First-principles data

Compound  Symmetry  System  Method  Remark  Result
Lu3InC  Pm-3m  +1.6% biaxial strain in the (110) plane, other dimensions held  r²SCAN  -  mean distance to the nearest neighbour 2.600 Å; shortest distance from Lu to its first shell of neighbours 2.402 Å; longest distance from Lu to its first shell of neighbours 2.421 Å
CaRuCuSi2  C2, No. 5  -  MACE-MPA-0 (machine-learned potential)  -  volume 17 Å³/atom
KSbF6 (potassium hexafluoroantimonate(V))  Fm-3m, No. 225  -  HSE06@PBE  -  calculated smallest direct gap 7.835 eV
BaPtBiO6  P312, No. 149  -  r²SCAN  -  lattice constant a 5.458 Å; lattice constant c 5.754 Å; density 7.130 g/cm³; mean distance to the nearest neighbour 2.075 Å
Cd2Al2SiGeO8F2  C2, No. 5  -0.8% strain applied along the [010] axis  r²SCAN  -  energy relative to the unstrained cell 0.556 meV/atom; uniaxial stress, positive in tension -2.042 GPa
Sc2Te3 (scandium(III) telluride)  Fmm2, No. 42  -  TASK  -  electron effective mass 0.67 m_e
In5AlP4As2  P3m1  -  r2SCAN+SOC  -  volume 26 Å³/atom
TaNbB4  Pmmm, No. 47  -  PET-OMat-S (machine-learned potential)  -  energy relative to the P6/mmm order 1.302 meV/atom
FeAg3  Pm-3m, No. 221  -  PBEsol  not the ground state  density of states within about 0.2 eV of the Fermi level 1.650 states/eV per atom; mean Fermi velocity 1.946 10⁵ m/s; spin polarisation near the Fermi level -80.36 %; shear modulus (Hill average) 17.37 GPa; Young's modulus (Hill average) 49.75 GPa; elastic constant C11 136.7 GPa
MoSe2 (molybdenum diselenide)  R-3m, No. 166  -  PBEsol+DMFT  -  largest lasting moment of a d shell in the paramagnet 0.092 μB; largest instantaneous moment of a d shell 1.796 μB; mass enhancement of the quasiparticles 1.119
Y3TiCo8  R3m, No. 160  -  PBEsol  -  spin polarisation near the Fermi level -39.46 %; largest spin moment on one atom 0.943 μB
Pd4InSn2Sb  Pmm2, No. 25  -  r²SCAN  without LO-TO splitting  highest zone-center phonon 177 cm-1
Ba2CdBi2  Cmc2_1, No. 36  -  r²SCAN  -  hole mass (harmonic mean over directions) 0.161 m_e
Ag2Al3  P-3m1, No. 164  -  RPA@r2SCAN  -  formation energy 0.1 eV/atom
C6H6BFO2  P2_1/c, No. 14  -1% isotropic strain within the (010) plane  r²SCAN  -  electron effective mass 2.90 m_e
CoCu8  I4/mmm, No. 139  -  SevenNet-0 (machine-learned potential)  -  volume 12 Å³/atom